formula & symmetry & functional & remark & enthalpy of formation [eV atom⁻¹] \\
\hline
monoclinic aluminum tantalate (AlTaO₄) & No. 7 & DFT (PBE) & doubtful: it includes the strain energy of another functional's geometry & -2.93 \\
TaNbTiSi6 & P2 & PET-OMat-S (machine-learned potential) & - & -0.52 \\